a-In-Zn-O (cation ratio In:Zn = 1:5), Zn atom (bonded to 4 O; 2.49 Å from the defect) at an O vacancy (charge 0; the missing O was bonded to 2 In and 2 Zn; nearest metals In at 1.5 Å, Zn at 2.0 Å, In at 2.5 Å, Zn at 2.5 Å and Zn at 3.3 Å) by DFT (r2SCAN) (remark: not checked against measurements; a learned potential made the glass; includes a lasting rearrangement of the glass; with the core hole its sign may differ) => initial-state Zn 1s binding-energy shift (relative to its element's mean in the defect-free film) 0.29 eV, initial-state Zn 1s binding-energy shift (relative to the same atom without the defect) 0.27 eV
amorphous indium gallium zinc oxide with an atomic ratio of In:Ga:Zn = 1:3:6, Zn atom (bonded to 4 O; 3.73 Å from the defect) (the lower in shift of 2 such) at an O vacancy (charge 0; the missing O was bonded to 1 In, 1 Ga and 2 Zn; nearest metals Zn at 1.6 Å, Zn at 1.7 Å, In at 2.2 Å, Ga at 2.4 Å and Zn at 2.8 Å) by DFT (r2SCAN) (remark: not checked against measurements; a learned potential made the glass; with the core hole its sign may differ) => initial-state Zn 1s binding-energy shift (relative to its element's mean in the defect-free film) 0.10 eV, initial-state Zn 1s binding-energy shift (relative to the same atom without the defect) 0.13 eV
amorphous In-Ga-Zn oxide (In:Ga:Zn = 3:1:1), Zn atom (bonded to 4 O; 3.23 Å from the defect) at interstitial H (charge +1; as a hydroxyl; nearest metals In at 2.6 Å, In at 2.6 Å, In at 2.6 Å, Ga at 2.7 Å and In at 2.8 Å) by DFT (r2SCAN) (remark: not checked against measurements; a learned potential made the glass; includes a lasting rearrangement of the glass; without the cell's charged background, about 0.2 eV higher per unit of positive charge; with the core hole its sign may differ) => initial-state Zn 1s binding-energy shift (relative to its element's mean in the defect-free film) -0.51 eV, initial-state Zn 1s binding-energy shift (relative to the same atom without the defect) -0.02 eV
a-In-Zn-O (cation ratio In:Zn = 1:3), Zn atom (bonded to 4 O; 3.81 Å from the defect) at an O vacancy (charge 0; the missing O was bonded to 1 In and 3 Zn; nearest metals Zn at 1.5 Å, Zn at 1.5 Å, In at 2.1 Å, Zn at 2.5 Å and Zn at 3.0 Å) by DFT (r2SCAN) (remark: not checked against measurements; a learned potential made the glass; it may ionize in a larger cell; with the core hole its sign may differ) => initial-state Zn 1s binding-energy shift (relative to its element's mean in the defect-free film) 0.58 eV, initial-state Zn 1s binding-energy shift (relative to the same atom without the defect) 0.05 eV
low-density non-crystalline InGaZnO4 (mass density 5.53 g/cm³), Zn atom (bonded to 4 O; 2.56 Å from the defect) at an O vacancy with one H 2.2 Å away (charge -1; as H on metal; the missing O was bonded to 2 In and 1 Ga; the metals nearest to the vacant site are In at 1.4 Å, In at 1.9 Å, Ga at 2.9 Å, Zn at 3.0 Å and Ga at 3.1 Å) by DFT (r2SCAN) (remark: not checked against measurements; a learned potential made the glass; it may ionize in a larger cell; metals trap two of the electrons, and in HSE06 such forms are almost never as stable as charge +1; without the cell's charged background, about 0.2 eV higher per unit of positive charge; with the core hole its sign may differ) => initial-state Zn 1s binding-energy shift (relative to its element's mean in the defect-free film) -0.56 eV, initial-state Zn 1s binding-energy shift (relative to the same atom without the defect) 0.07 eV
amorphous In-Ga-Zn oxide (In:Ga:Zn = 2:3:1), Zn atom (bonded to 4 O; to 5 O without the defect; 3.74 Å from the defect) at interstitial H (charge -1; as a hydroxyl; nearest metals In at 2.6 Å, Ga at 2.8 Å, In at 2.9 Å, Ga at 3.0 Å and In at 3.1 Å) by DFT (r2SCAN) (remark: not checked against measurements; a learned potential made the glass; metals trap two of the electrons, and in HSE06 such forms are almost never as stable as charge +1; includes a lasting rearrangement of the glass; without the cell's charged background, about 0.2 eV higher per unit of positive charge; with the core hole its sign may differ) => initial-state Zn 1s binding-energy shift (relative to its element's mean in the defect-free film) -0.20 eV, initial-state Zn 1s binding-energy shift (relative to the same atom without the defect) 0.25 eV
a-In-Zn-O (cation ratio In:Zn = 1:2), Zn atom (bonded to 5 O; 3.85 Å from the defect) at an O vacancy holding one H (charge +1; as H on metal; the missing O was bonded to 3 Zn; nearest metals Zn at 1.7 Å, Zn at 1.8 Å, Zn at 2.7 Å, Zn at 2.9 Å and Zn at 3.2 Å) by DFT (r2SCAN) (remark: not checked against measurements; a learned potential made the glass; without the cell's charged background, about 0.2 eV higher per unit of positive charge; with the core hole its sign may differ) => initial-state Zn 1s binding-energy shift (relative to its element's mean in the defect-free film) -0.16 eV, initial-state Zn 1s binding-energy shift (relative to the same atom without the defect) -0.11 eV
amorphous indium gallium zinc oxide with an atomic ratio of In:Ga:Zn = 3:2:1, Zn atom (bonded to 4 O; to 5 O without the defect; 3.69 Å from the defect) at an O vacancy (charge 0; the missing O was bonded to 1 In, 2 Ga and 1 Zn; nearest metals In at 1.6 Å, Ga at 1.6 Å, Ga at 2.7 Å, Zn at 3.1 Å and Ga at 3.2 Å) by DFT (r2SCAN) (remark: not checked against measurements; a learned potential made the glass; the structure isn't a minimum in HSE06; with the core hole its sign may differ) => initial-state Zn 1s binding-energy shift (relative to its element's mean in the defect-free film) 0.47 eV, initial-state Zn 1s binding-energy shift (relative to the same atom without the defect) 0.33 eV
amorphous In-Zn oxide (In:Zn = 2:1), Zn atom (bonded to 3 O; to 4 O without the defect; 2.40 Å from the defect) at an O vacancy with one H 2.8 Å away (charge -1; as H on metal; the missing O was bonded to 3 In; the metals nearest to the vacant site are In at 1.4 Å, Zn at 2.0 Å, Zn at 2.4 Å, In at 2.5 Å and Zn at 3.2 Å) by DFT (r2SCAN) (remark: not checked against measurements; a learned potential made the glass; the structure isn't a minimum in HSE06; it may ionize in a larger cell; metals trap two of the electrons, and in HSE06 such forms are almost never as stable as charge +1; without the cell's charged background, about 0.2 eV higher per unit of positive charge; with the core hole its sign may differ) => initial-state Zn 1s binding-energy shift (relative to its element's mean in the defect-free film) 1.02 eV, initial-state Zn 1s binding-energy shift (relative to the same atom without the defect) 0.85 eV
a-Ga-Zn-O (cation ratio Ga:Zn = 1:2), Zn atom (bonded to 4 O; 3.81 Å from the defect) at an O vacancy holding one H (charge -1; as H on metal; the missing O was bonded to 4 Zn; nearest metals Zn at 1.8 Å, Zn at 1.8 Å, Zn at 2.0 Å, Zn at 2.2 Å and Ga at 3.1 Å) by DFT (r2SCAN) (remark: not checked against measurements; a learned potential made the glass; it may ionize in a larger cell; metals trap two of the electrons, and in HSE06 such forms are almost never as stable as charge +1; without the cell's charged background, about 0.2 eV higher per unit of positive charge; with the core hole its sign may differ) => initial-state Zn 1s binding-energy shift (relative to its element's mean in the defect-free film) -0.37 eV, initial-state Zn 1s binding-energy shift (relative to the same atom without the defect) -0.05 eV
amorphous indium gallium zinc oxide with an atomic ratio of In:Ga:Zn = 5:1:6, Zn atom (bonded to 5 O; 3.65 Å from the defect) at an O vacancy with one H 2.0 Å away (charge -1; as H on metal; the missing O was bonded to 1 In, 1 Ga and 1 Zn; the metals nearest to the vacant site are Zn at 1.6 Å, Ga at 1.7 Å, In at 2.3 Å, Zn at 3.4 Å and In at 3.4 Å) by DFT (r2SCAN) (remark: not checked against measurements; a learned potential made the glass; it may ionize in a larger cell; metals trap two of the electrons, and in HSE06 such forms are almost never as stable as charge +1; without the cell's charged background, about 0.2 eV higher per unit of positive charge; with the core hole its sign may differ) => initial-state Zn 1s binding-energy shift (relative to its element's mean in the defect-free film) -0.04 eV, initial-state Zn 1s binding-energy shift (relative to the same atom without the defect) 0.01 eV
a-Ga-Zn-O (cation ratio Ga:Zn = 1:1), Zn atom (bonded to 4 O; 3.24 Å from the defect) at an O vacancy with one H 3.9 Å away (charge -1; as H on metal; the missing O was bonded to 3 Ga; the metals nearest to the vacant site are Ga at 1.3 Å, Ga at 1.5 Å, Zn at 1.8 Å, Zn at 3.2 Å and Zn at 3.3 Å) by DFT (r2SCAN) (remark: not checked against measurements; a learned potential made the glass; metals trap two of the electrons; without the cell's charged background, about 0.2 eV higher per unit of positive charge; with the core hole its sign may differ) => initial-state Zn 1s binding-energy shift (relative to its element's mean in the defect-free film) -0.06 eV, initial-state Zn 1s binding-energy shift (relative to the same atom without the defect) 0.06 eV